Calculated properties

When CoP2O6 (#162) (same cell size and shape as CoAs2O6) is calculated with PBEsol, the compression modulus is 97 GPa.